Simulation summary

crystal	system	theory	remark	highest-frequency Γ mode without LO–TO splitting [cm⁻¹]
Mo2Te3S	sheet	LDA	without LO-TO splitting	385